Simulation summary

When N-decorated O vacancy near the interface of amorphous Al₂O₃ on amorphous InGaZnO₄ (at a depth of 1.4 Å in amorphous Al₂O₃ from interface 2) is calculated with HISS (remark: one site in one model; a nearby site is lower; a lower state of another sort isn't counted; a lower structure may be missing; not checked against measurements), the dissociation energy for release of a free N atom, defect charge q = +2 in both initial and final states is 0.70 eV, the dissociation energy for release of a free N atom, E_F at midgap of a-InGaZnO₄ is 1.38 eV and the energy gain on capture of a free N atom (positive if bound), Fermi level at the a-InGaZnO₄ conduction band minimum is 5.59 eV. When the gas-phase dissociative ionization e⁻ + AlMe(SiH3) → AlMe + SiH3⁺ + 2 e⁻ is calculated with PBE0-D3(BJ)//ωB97X-D3(BJ) (remark: not checked against measurements), the thermodynamic energy threshold E_thr at 0 K is 9.82 eV. We ran scalar-relativistic r2SCAN on an isolated pair of neutral Ni and Y atoms (lowest electronic state found, relative to the separate atoms) (remark: not checked against measurements) and found that its energy relative to the separated atoms at R = 2 Å is -2.740 eV. When an I atom (bonded to Si, and to Ru of the surface) of intact adsorbed SiH2I2 on Ru(0001), with a quarter layer of O in hcp hollows (2×2) (coverage 0.99 per nm²) is calculated with r2SCAN on r2SCAN+rVV10 geometries (remark: at best metastable, as a reacted form is lower), the net Bader charge of the iodine atom in the ground state is -0.24 e, the Bader charge on I in the core-hole state, including the charge of the hole is 0.08 e and the change in adsorbate Bader electron population from the ground state to the core-hole state (overestimates electron transfer) is 0.66. We ran DFT-HSE06 on monoclinic (P21/c) Hf0.5Zr0.5O2 with Gd on 6.25% of the cation sites, Sc on 6.25% of the cation sites and compensating vacancies on 3.12% of the O sites (stress-free, one quasi-random Hf14Zr14Gd2Sc2O62 cell) (remark: not checked against measurements; 4f levels left out) and found that its calculated VBM–CBM gap (counting any defect levels) is 5.30 eV. We ran r2SCAN+rVV10 on epitaxial Zn strained to the in-plane lattice of Ag(110) and found that its epitaxial strain relative to fcc (110) at the same volume per atom (positive = tensile) is 6.0 %. When near-interface trivalent silicon (two Si back bonds, one O back bond), SiO₂ on Si(001) (1.2 Å into the Si from interface 1, total charge 0, reaction: Si• + NH3 → Si-NH2 + H) is calculated with RPBE (remark: one path at one site in one model; the released atom ends up bonded, not free; an end point may not be fully relaxed; more than one step, with one saddle converged; not checked against measurements), the apparent reaction barrier measured from the isolated neutral dangling bond and gaseous NH₃ is 0.99 eV. We ran rev-vdW-DF2 on SiClI on Si-terminated Mo₃Si(110) and found that its minimum Si(ads)-Si(surf) bond distance is 2.38 angstrom, its minimum bond length from adsorbed-species silicon to surface molybdenum is 2.46 angstrom, its minimum bond length from adsorbed-species iodine to surface molybdenum is 2.96 angstrom, its intramolecular Cl–Si bond length of the adsorbed species is 2.09 angstrom and its intramolecular Si–I bond length of the adsorbed species is 2.63 angstrom. We ran DFT-HSE06 on GaN (wurtzite), Li content 8.33% and P content 8.33% of cation sites (zero stress, one Ga₄₀Li₄P₄N₄₈ special quasirandom structure (SQS)) (remark: not checked against measurements; functionals disagree widely) and found that its electromechanical coupling factor kt² is 0.3 %. We ran r2SCAN+rVV10 on one Zr atom on a free-standing graphene monolayer with a divacancy and 4 substitutional O at its rim (remark: this method missed its lab check) and found that its transition-state energy relative to the isolated atom, for passage through the sheet is -3.98 eV, its energy relative to bulk Zr at the transition state for passing through is 1.98 eV and its energy difference between the penetration transition state and an adatom on the pristine sheet, positive if the transition state is higher is -2.12 eV. We ran r2SCAN-D4//ωB97X-D3(BJ) on the reactant complex of the gas-phase abstraction Al(CH3)2Cl + H → Al(CH2)(CH3)Cl + H2 (doublet) (remark: not checked against measurements) and found that its enthalpy relative to the separated reactants at 298 K is -50.7 kJ/mol. We ran ωB97M-V//ωB97X-D3(BJ) on the electron-attachment-induced cleavage of vapor-phase IrO₄ into neutral IrO₃ and the atomic oxygen anion (remark: not checked against measurements; unsure, as CCSD(T) disagrees; the double hybrid and the other functionals disagree) and found that its thermodynamic energy threshold E_thr at 0 K is 0.50 eV. When an O atom (bonded to 3 In; 2.94 Å from the defect) at an O vacancy holding one H (charge +1; as H on metal; the missing O was bonded to 2 In and 2 Zn; nearest metals Zn at 1.7 Å, In at 2.5 Å, In at 2.7 Å, Zn at 2.8 Å and Ga at 3.1 Å) in amorphous In-Ga-Zn oxide (In:Ga:Zn = 5:1:3) is calculated with DFT-r2SCAN (remark: not checked against measurements; a learned potential made the glass; includes a lasting rearrangement of the glass; without the cell's charged background, about 0.2 eV higher per unit of positive charge; with the core hole its sign may differ), the O 1s binding energy shift in the initial-state approximation, relative to the O mean in the pristine film is -0.30 eV and the initial-state chemical shift of the O 1s XPS binding energy from the same atom's defect-free value is 0.12 eV. We ran r2SCAN-D4//ωB97X-D3(BJ) on the gas-phase dissociative ionization e⁻ + Hdmap → CH3CH(CH2)OH⁺ (rearranged) + NMe2 + 2 e⁻ (parent molecule: 1-dimethylamino-2-propanol) and found that its thermodynamic energy threshold E_thr at 0 K is 8.83 eV. We ran r2SCAN-D4//ωB97X-D3(BJ) on the gas-phase dissociative electron attachment e⁻ + RhMeF2 → RhMeF⁻ + F (remark: not checked against measurements) and found that its thermodynamic energy threshold E_thr at 0 K is 2.45 eV. When the reaction CH3C(CH)CH* → CH3CCH* + CH* on Al/Ni-terminated NiAl(110) is calculated with rev-vdW-DF2 (remark: this method missed its lab check), the activation energy from the adsorbed reactant is 1.00 eV.